Computed values

Ti5Ir3 [P4/mmm], Ru at the Ir position (Ru_Ir) (site 2 of 2), 1 of 12 replaced / HSE / D(E) averaged from about 0.4 eV below to about 0.4 eV above EF 0.311 states/eV per atom
Hf2Zr2Ti3N7 [R3m], Pb at the Ti position (Pb_Ti) (site 3 of 3), 11.1% Pb substitution / GGA-PBEsol / D(E) averaged from about 0.4 eV below to about 0.4 eV above EF 0.349 states/eV per atom
MnAu9Ag2 [P4/mmm] / LDA (remark: not the ground state) / D(E) averaged from about 0.4 eV below to about 0.4 eV above EF 0.368 states/eV per atom / spin polarization near the Fermi level -22.60 % / maximum local spin moment 4.091 μ_B
Pt6CuSb [Fm-3m], Ge at the Sb position (Ge_Sb), 1 of 4 replaced / GGA-PBEsol / D(E) averaged from about 0.4 eV below to about 0.4 eV above EF 0.745 states/eV per atom